Simulation summary

r2SCAN+rVV10+SOC gives MgPb2Sn2S5 in Imm2 (on the lattice of MgPb2Sn2Se5) (remark: doubtful: the cells may differ in a second way, such as a distortion that only some of them made, so their differences needn't come from the stated change) a calculated band gap of 0.35 eV.
MS-B86bl predicts that YHfInAl in P4mm, no. 99 has a density of states within about 0.2 eV of the Fermi level of 0.867 states/eV per atom.